DFT results

HfSnO$_4$ (space group I4$_1$md)
functional: r2SCAN+rVV10
remark: doubtful: it includes the strain energy of another functional's geometry
energy of mixing from SnO2 and HfO2 in the P42/mnm structure: 28.85 meV/atom